* dissociation CH3CH(CH3)OH* → CH3CH(CH2)OH* + H* on the Mo(110) surface precovered with 1.1 toluene molecules per nm², 1.75 nm² cell: harmonic transition-state theory on r2SCAN+rVV10//rev-vdW-DF2 (remark: the same calculation in rev-vdW-DF2 missed its lab check on clean surfaces' barriers; may be too fast, as any rise to the separated fragments isn't counted) log10(k_f/s⁻¹) at 200 °C 5.4, log10(k_f/s⁻¹) at 300 °C 6.6, log10(k_f/s⁻¹) at 400 °C 7.5
* TaN (P-6m2), cleavage through a sheet of Cu on Ta sites in the (10-10) plane, WC-type structure, 2.95 Cu per nm² or 1 per 4 primitive cells of the plane, neutral cell, cut between atomic planes 1.70 Å apart, with N outermost on one side and Ta on the other: r2SCAN (remark: not checked against measurements; r2SCAN probably overstates the clean faces' magnetism) W_sep(with Cu) − W_sep(pure) per Cu atom for rigid cleavage -4.13 eV, σ_max of the rigid traction–separation curve 43.8 GPa, relative change in cohesive strength (peak traction) vs. the pure crystal -30.4 %
* Mg_2 supported on hydroxylated α-Al2O3 (0001) with 15.3 bridging OH/nm², lowest heaped or upright form: r2SCAN+rVV10 minimum Mg-Mg interatomic distance in the cluster 3.32 angstrom, closest contact with a surface O atom 2.17 angstrom, sum of the Bader charges of the cluster atoms 0.38 e, Hirshfeld net spin population N↑ − N↓ of the cluster 0.0 μB, adhesion energy of the cluster to the support, without cluster relaxation energy (positive = attractive) 0.87 eV
* YCoGe2 (yttrium cobalt germanide) (No. 63), (110) top surface, current in that plane and perpendicular to [001], single crystal with fully diffuse surfaces: r2SCAN + a Boltzmann size-effect model (remark: not checked against measurements; its bulk resistivity comes from a calculation that missed its lab check) ρ_film (5 nm, 295 K) 104 μΩ-cm, ρ_film (10 nm, 295 K) 79.8 μΩ-cm, ρ_film (20 nm, 295 K) 67.0 μΩ-cm
* cubic boron monophosphide, Co_i, charge +1, 2 unpaired electrons: r2SCAN isotropic on-site force constant of Co 12.5 eV/Å²
* amorphous In-Ga oxide (In:Ga = 1:5), O atom (bonded to 3 Ga; 2.04 Å from the defect) at an O vacancy (charge +2; the missing O was bonded to 3 Ga; nearest metals Ga at 2.1 Å, Ga at 2.4 Å, Ga at 3.0 Å, Ga at 3.1 Å and Ga at 3.6 Å): LAK on r2SCAN geometries (remark: such values missed their lab check; a learned potential made the glass; includes a lasting rearrangement of the glass) C_Q (e²qQ/h) of ¹⁷O 6.03 MHz
* elemental tantalum (Ta) (No. 229), randomly distributed substitutional Ni on Ta sites, 12.0 per 100 lattice sites: LDA on PBEsol geometries g(E_F), electronic density of states per atom at the Fermi level 1.0 states/(eV atom)
* amorphous phase of In-Ga-Zn-O with 5:1:3 cation stoichiometry, Zn atom (bonded to 4 O at 1.91 to 1.98 Å), defect-free, quenched sample 5: LAK on r2SCAN geometries (remark: such values missed their lab check; a learned potential made the glass) nuclear quadrupole coupling constant C_Q of ⁶⁷Zn 13.6 MHz
* one B atom on an unsupported monolayer of h-BN perforated by a six-atom, one-ring pore with 6 singly H-capped rim atoms: r2SCAN+rVV10 (remark: r2SCAN+rVV10 missed the one such barrier measured; bonds of the sheet break open; a trap on the path costs more to leave; changing places with one of the sheet's atoms may be far easier) permeation barrier across the sheet relative to the landing site 1.05 eV
* aqueous-phase B–O cleavage of the borosilicate glass model B(OH)2–OSi(OH)3 by the HF/H3O⁺ combination, 3 further explicit waters, etchant at 1 mol/L, its parts already together, a second alternative to the lowest path found, associative path: ωB97M-V/SMD//B3LYP-D4 (remark: this method missed its lab check) Gibbs energy of activation at 25 °C taken as the largest increase from the reactants or any preceding minimum 46.7 kJ mol⁻¹
* α-phase Ga2O3 (R-3c) where Ce occupies 1.56% of the Ga sites, dopant density 6.5 × 10²⁰ cm⁻³, periodic array of neutral dopants, at the undoped r2SCAN lattice: r2SCAN (remark: the same calculation in HSE06 missed its lab check; dopant states pin the Fermi level, so the carrier count is an estimate) spin-orbit correction to the optical effective mass m*_opt in a rigid-band model of the pristine host at equal electron density 0.0 %
* indium gallium oxide (amorphous, 2 In per 1 Ga), O atom (bonded to 3 In and 1 Ga; 2.37 Å from the defect) at interstitial H (charge -1; as a hydroxyl; nearest metals In at 2.1 Å, In at 2.4 Å, In at 2.4 Å, In at 2.7 Å and In at 2.8 Å): r2SCAN (remark: such values missed their lab check; a learned potential made the glass; the structure isn't a minimum in HSE06; it may ionize in a larger cell; metals trap two of the electrons, and in HSE06 such forms are almost never as stable as charge +1) C_Q (e²qQ/h) of ¹⁷O 2.92 MHz, electric-field-gradient (EFG) asymmetry η 0.67
* TiAl3 (I4/mmm), D022 structure, in tension along [001], other stresses relaxed: r2SCAN separation of the titanium–aluminum neighbours most extended by the load at 0% applied tensile strain 2.869 angstrom, separation of the titanium–aluminum neighbours most extended by the load at 1% applied tensile strain 2.883 angstrom, separation of the titanium–aluminum neighbours most extended by the load at 2.5% applied tensile strain 2.904 angstrom, separation of the titanium–aluminum neighbours most extended by the load at 5% applied tensile strain 2.942 angstrom, separation of the titanium–aluminum neighbours most extended by the load at 7.5% applied tensile strain 2.980 angstrom, separation of the titanium–aluminum neighbours most extended by the load at 10% applied tensile strain 3.020 angstrom
* low-density amorphous InGaZnO4 (4.75 g/cm³), O atom (bonded to 2 Ga and 1 Zn; 2.80 Å from the defect) at an O vacancy holding two H (charge 0; as two H on metals; the missing O was bonded to 1 In and 3 Zn; nearest metals Zn at 1.8 Å, In at 1.9 Å, Zn at 2.0 Å, Zn at 3.2 Å and Zn at 3.2 Å): HSE06 on r2SCAN geometries (remark: such values missed their lab check; a learned potential made the glass; includes a lasting rearrangement of the glass; the sign means little, as η is near 1) C_Q (e²qQ/h) of ¹⁷O 4.97 MHz
* freestanding (011)-oriented nonpolar Pbcn Hf0.5Zr0.5O2 thin film with a thickness of 8 cation layers, indexed on a 4.9 × 5.7 × 5.2 Å cell, Hf and Zr in alternate planes, with 3 H2O taken up on each face per 38 Å² cell: one-shot HSE06 on r2SCAN+rVV10 orbitals and geometries (remark: not checked against measurements; sensitive to the arrangement of H; the k-mesh can miss a band edge) surface ionization potential on the side where the vacuum level lies higher 7.36 eV, ionization energy of the surface with the lower vacuum level 7.12 eV, electron affinity of the surface with the higher vacuum level 1.12 eV, E_EA on the low-vacuum-level side of the slab 0.88 eV, calculated band gap (counting any surface states) 6.24 eV
* zirconium boride (ZrB2) (No. 191), vacancy-assisted cadmium migration, on Zr's site, paired with a vacancy of Zr, rich limits set by the pure elements or spontaneous vacancies, ignoring other compounds: optB86b-vdW on r2SCAN geometries (remark: the same calculation in r2SCAN missed its lab check; may not be converged with the cell's size; diffusion in real samples may be far faster) E_a for diffusion, equilibrium c_v, Zr-rich 10.43 eV, E_a for diffusion, equilibrium c_v, B-rich 7.27 eV